Si$_{2}$H$_{6}$ on Si-terminated tetragonal MoSi$_{2}$(112) with 16.9 preadsorbed Si atoms/nm², supercell area of 1.24 nm²
functional: rev-vdW-DF2
remark: this method missed its lab check on clean surfaces; the surface itself rearranges; the layer rearranges into a lower form than its reference; the layer has a lower arrangement that the search missed
ΔE$_{ads}$ (negative for stable adsorption): -0.46 eV
adsorption energy penalty vs. the clean surface (positive = weaker binding): -0.07 eV

1,2,4-triazole adsorbed on bare β-Mo2N(001), coverage 0.69 per nm², intact
functional: rev-vdW-DF2
remark: the same calculation in r2SCAN+rVV10 missed its lab check; the surface is metastable, as it has a lower form
binding energy to the surface (negative if bound): -1.96 eV

Ru(acetylacetonate)3 adsorbate on the Ru(10$\bar{1}$5) slab, acac: acetylacetonate
functional: optB88-vdW//rev-vdW-DF2
remark: the same calculation in rev-vdW-DF2 missed its lab check
ΔE$_{ads}$ (negative for stable adsorption): -5.63 eV
E$_{f}$ (vs. Ru(s), CH$_{4}$(g), H$_{2}$O(g), H$_{2}$(g)): 10.79 eV

EtOH adsorbed on bare RuO2(110), molecularly adsorbed at 0.85 per nm²
functional: rev-vdW-DF2
remark: the same calculation in r2SCAN+rVV10 missed its lab check
binding energy to the surface (negative if bound): -1.71 eV

N2O adsorbed on fluorinated rutile TiO2(110), with 5.2 terminal F and 5.2 bridging F per nm², coverage 0.87 per nm², intact
functional: ωB97M-V//r2SCAN+rVV10
remark: not checked against measurements; depends on the slab's thickness; the surface is metastable, as it has a lower form
binding energy to the surface (negative if bound): -0.23 eV

Rh(acac)(cod) adsorbed on Rh(111) precovered with 0.6 acac per nm², 1.57 nm² cell, acac: acetylacetonate, cod: 1,5-cyclooctadiene
functional: rev-vdW-DF2
remark: this method missed its lab check on clean surfaces
ΔE$_{ads}$ (negative for stable adsorption): -2.65 eV
adsorption energy penalty vs. the clean surface (positive = weaker binding): 0.03 eV

O adatom on clean Cu(110), θ = 0.93 nm⁻²
functional: vdW-DF2
remark: the same calculation in r2SCAN+rVV10 missed its lab check
binding energy to the surface (negative if bound): -4.20 eV
binding energy relative to ½ O$_{2}$ (negative = more stable than ½ O$_{2}$): -1.50 eV

Ni(tmeda)Cl2 adsorbed on Al/Ni-terminated NiAl(110), tmeda: tetramethylethylenediamine
functional: RPBE//rev-vdW-DF2
remark: the same calculation in rev-vdW-DF2 missed its lab check; may be bound too weakly, as this method favours another spin
ΔE$_{ads}$ (negative for stable adsorption): -0.08 eV
formation energy E$_{f}$ with respect to solid nickel and gaseous CH$_{4}$, NH$_{3}$, HCl and H$_{2}$: 6.76 eV

SiMe2Cl2 adsorbed on β-Si3N4(0001) with 6.0 NH2 and 6.0 NH per nm², molecularly adsorbed at 0.67 per nm²
functional: r2SCAN+rVV10
remark: not checked against measurements
binding energy to the surface (negative if bound): -0.44 eV

CH$_{2}$F$_{2}$/W(110), clean surface, molecularly adsorbed at 0.88 per nm²
functional: vdW-DF2
remark: the same calculation in r2SCAN+rVV10 missed its lab check
binding energy to the surface (negative if bound): -0.21 eV

SiH2(NMe2)2 adsorbed on amorphous HfO2 with 6.7 OH per nm², molecularly adsorbed at 0.84 per nm²
functional: rev-vdW-DF2//r2SCAN+rVV10
remark: not checked against measurements; one small patch, and a learned potential made the glass
binding energy to the surface (negative if bound): -0.88 eV

WF$_{6}$ on α-quartz SiO$_{2}$(0001) with 9.7 geminal silanols per nm², molecularly adsorbed at 0.70 per nm²
functional: RPA+rSE@PBEsol//r2SCAN+rVV10
remark: not checked against measurements
binding energy to the surface (negative if bound): -0.31 eV